Calculated properties

Calculations on the band of the C-C stretch of CH3 bonded to C (mixed with the N-C stretch of CH2 bonded to C and N; rock of CH3 bonded to C; the lower in wavenumber of 2 such; 3 modes per cell) at the reacting site after the step N-H* + Hf(NEtMe)4 → N-Hf(NEtMe)3* + HNEtMe on AlN(10-10) slab with a single H adsorbed on every top-layer N and a single NH$_{2}$ on every top-layer Al (cell area 0.9 nm²) with PBEsol (remark: not checked against measurements; the product may have lower forms) yield an out-of-plane IR intensity per cell of 1.9 km/mol. Calculations on single Ga atom on freestanding 1H-MoTe$_{2}$ monolayer with an Te divacancy formed by removing the top and bottom Te atoms of one column (at the saddle point for penetration through the sheet) with r2SCAN+rVV10 yield a vertical distance from the sheet midplane of 1.90 angstrom, a net atomic charge of Ga from Bader analysis of 0.10 e, a local magnetic moment on the Ga atom from Hirshfeld partitioning of 0.39 μ_B, a total magnetic moment of 1 μ_B, a minimum Ga–Mo distance of 2.59 angstrom and an energy cost of deforming the sheet of 0.69 eV.